The reaction [C2H5O]* + HfCl4 → Cl* + [C2H5O]HfCl3 at a full inhibitor layer of ethanol (bound by EtOH + OH* → C2H5O* + H2O; 4.7 per nm²), less one molecule per cell, on amorphous Ta2O5 with 4.7 OH per nm² (1.27 nm² cell) was studied in ωB97M-V//r2SCAN+rVV10 (remark: not checked against measurements; one patch of a glass that a learned potential made; the slab has a lower form), where its final-state energy with products adsorbed, relative to reactants at infinite separation equals -1.66 eV and its reaction energy from the separated reactants to the separated products equals 0.10 eV. the reaction MoBr4* → MoBr3* + Br* on Mo/Si-terminated tetragonal MoSi2(110) was studied in optB88-vdW//rev-vdW-DF2 (remark: this method puts whole depositions too far uphill), where its ΔE_rxn (species adsorbed separately) equals 0.32 eV. Within optB88-vdW//rev-vdW-DF2, the reaction dmbd* → CH3C(CH)C(CH2)CH3* + H* on Ru(10-15) (dmbd: 2,3-dimethylbutadiene) (remark: not checked against measurements) is found to have a ΔE_rxn (species adsorbed separately) of 0.36 eV. the surface reaction CH3NH2_ads → CH2NH2_ads + H_ads on TiN(100), N/Ti termination was studied in RPBE//rev-vdW-DF2 (remark: not checked against measurements), where its ΔE_rxn (species adsorbed separately) equals 1.16 eV.